Crystal & Case & Functional & Remark & log10 of the first-order pre-exponential factor for reaction of the adsorbed species in s⁻¹ at 250 °C & log10[k(250 °C)/s⁻¹] for the adsorbed precursor state reacting \\
\hline
methyl-terminated amorphous SiO$_2$ with residual OH (2.8 Si-CH$_3$ and 1.4 OH per nm²), a model of SiOCH & reaction O-[C3H9Si]* + Ru(acac)3 → O-Ru(acac)2* + [C3H9Si]acac (Ru(acac)3 = tris(acetylacetonato)ruthenium) at a full inhibitor layer of (dimethylamino)trimethylsilane (bound by SiMe3(NMe2) + H* → SiC3H9* + C2H7N; 0.7 per nm²), 1.45 nm² surface unit cell, gas-phase pressure of 10 Pa & transition-state theory on r2SCAN+rVV10 & not checked against measurements; a higher saddle may lie on the way; crowded by its periodic images; from a constrained structure, not a true saddle; one patch of a glass that a learned potential made; the slab may have a lower form; with estimated vibrations & 10.3 & -16.0 \\